Within r²SCAN, a free-standing 1.07 nm thick (100) film of Cu (Fm-3m) (6 atomic layers, with 7.8 Cl atoms/nm² adsorbed in an ordered layer on the top face) (remark: this method missed its lab check on elements' work functions) is found to have a work function (mean of the top and bottom faces) of 4.93 eV.
initially bare ZrN(100), after replacing 4.8 N per nm² by 2 O each (0.84 nm² cell) was studied in r²SCAN+rVV10 (remark: a rebuilt layer, which a real surface needn't reach), where its work function equals 3.37 eV and its change in work function from the unmodified surface equals 1.08 eV.
A freestanding 1.24-nm-thick (111)-oriented thin film of orthorhombic TiSi2 (Fddd, no. 70) (axes labelled so that a is shortest and c longest, 20-layer slab, both surfaces Si-terminated, cut plane 0.28 Å above the next Si layer, 4.4 O atoms/nm² in an ordered overlayer on the upper surface) was studied in PBEsol on rescaled r²SCAN geometries (remark: this method missed its lab check on elements' work functions; partly reconstructed from the ideal cut), where its work function (mean of the top and bottom faces) equals 5.04 eV.
An unsupported nanowire of diameter 0.59 nm with its axis along [2-1-10], made of hexagonal NbSi2 (P6222, no. 180) (9 atoms per unit cell, composition Nb3Si6) was studied in PBEsol on rescaled r²SCAN geometries (remark: this method missed its lab check on elements' work functions; partly reconstructed from the ideal cut), where its work function equals 4.17 eV.
An unsupported nanowire of diameter 0.94 nm with its axis along [110], made of tetragonal Al3Ti (I4/mmm, no. 139) (D0₂₂ phase, 24 atoms per 1D unit cell, Al18Ti6) was studied in RPBE on rescaled r²SCAN geometries (remark: this method missed its lab check on elements' work functions), where its work function equals 3.96 eV.
Within r²SCAN, an unsupported nanowire of diameter 0.77 nm with its axis along [001], made of tetragonal Pt2Si (I4/mmm, no. 139) (18 atoms per unit cell, composition Pt12Si6) (remark: this method missed its lab check on elements' work functions; magnetic here, unlike the bulk, perhaps spuriously) is found to have a work function of 4.85 eV.
Within rev-vdW-DF2, CH3 adsorbed on Rh(100) (surface cell area 1.16 nm²) (remark: the surface itself rearranges; at best metastable in rev-vdW-DF2; a forced packing, past saturation) is found to have a work function (13.8 per nm²) of 4.39 eV and a mean Bader charge per adsorbate (13.8 per nm²) of -0.15 e.
Within rev-vdW-DF2, an adlayer of Cp on Al-terminated D023-ZrAl3(110) (surface cell area 2.45 nm²) is found to have a work function (3.7 per nm²) of 4.00 eV, a mean Bader charge per adsorbate (3.7 per nm²) of -0.76 e, a work function (4.1 per nm²) of 4.07 eV, a mean Bader charge per adsorbate (4.1 per nm²) of -0.75 e, a work function (4.5 per nm²) of 4.15 eV and a mean Bader charge per adsorbate (4.5 per nm²) of -0.74 e.
Si/Ir(100) adlayer system with atomic Si (surface cell area 1.19 nm²) was studied in rev-vdW-DF2, where its work function (0.8 per nm²) equals 5.65 eV, its mean Bader charge per adsorbate (0.8 per nm²) equals 0.86 e, its work function (2.5 per nm²) equals 5.38 eV, its mean Bader charge per adsorbate (2.5 per nm²) equals 0.86 e, its work function (5.0 per nm²) equals 5.00 eV and its mean Bader charge per adsorbate (5.0 per nm²) equals 0.89 e.
A freestanding 1.13-nm-thick (11-20)-oriented thin film of hexagonal MoP (P-6m2, no. 187) (7 atomic planes, ordered array of 5.6 O adatoms per nm² on the upper surface) was studied in r²SCAN (remark: this method missed its lab check on elements' work functions; magnetic here, unlike the bulk, perhaps spuriously), where its work function (mean of the top and bottom faces) equals 5.41 eV.
A free-standing 1.12 nm thick (101) film of Mo2N (I41/amd) (18 atomic layers, both faces Mo-terminated and cut 0.94 Å above the next Mo/N layer) was studied in r²SCAN (remark: this method missed its lab check on elements' work functions), where its work function equals 3.93 eV.
An unsupported nanowire of diameter 0.76 nm with its axis along [2-1-10], made of trigonal Pd2Al3 (P-3m1, no. 164) (12 atoms per unit cell, composition Al7Pd5) was studied in r²SCAN (remark: this method missed its lab check on elements' work functions; partly reconstructed from the ideal cut), where its work function equals 4.29 eV.
Within r²SCAN, a freestanding 0.21-nm-thick (11-20)-oriented thin film of hexagonal Al3Ir (P63/mmc, no. 194) (1-atom-thick layer) (remark: this method missed its lab check on elements' work functions; partly reconstructed from the ideal cut) is found to have a work function of 4.78 eV.
A freestanding 1.19-nm-thick (0001)-oriented thin film of hexagonal Co (P63/mmc, no. 194) (6 atomic planes, ordered array of 9.6 N adatoms per nm² on the upper surface) was studied in RPBE on rescaled PBEsol geometries (remark: this method missed its lab check on elements' work functions), where its work function (mean of the top and bottom faces) equals 5.34 eV.
Within r²SCAN, a freestanding 0.5-nm-thick (0001)-oriented thin film of trigonal Cu2Al3 (P-3m1, no. 164) (atomic layers: 5, termination: Al on Cu (both surfaces), as-cut outer layer spacing: 0.95 Å) (remark: this method missed its lab check on elements' work functions) is found to have a work function of 4.42 eV.
H/Nb(110) with 1.1 H atoms nm⁻² adsorbed on the originally clean surface (0.92 nm² surface cell) was studied in rev-vdW-DF2//r²SCAN+rVV10 (remark: r2SCAN+rVV10 missed its lab check on level shifts), where its work function equals 4.70 eV and its change in work function from the unmodified surface equals -0.02 eV.